Ti2O3 [Immm, No. 71], (103) surface plane, outermost layer TiO, subsurface O, from the bulk band edges
functional: r2SCAN+U
VBM depth below vacuum: 3.00 eV

BaFeTeO6 [C2], (001) surface, ending in half a plane of Ba over O, from the bulk band edges
functional: HSE06
VBM depth below vacuum: 4.40 eV

Tl3SbS4 [P-1, No. 2], (1-10) surface plane, outermost layer Tl, subsurface Tl and S, from the bulk band edges
functional: HSE06
VBM depth below vacuum: 5.26 eV

KScMo2O8 [P-3m1, No. 164], (10-12) surface plane, outermost layer a half-occupied layer of O, subsurface a half-occupied layer of O and MoO2, from the bulk band edges
functional: r²SCAN
VBM depth below vacuum: 8.05 eV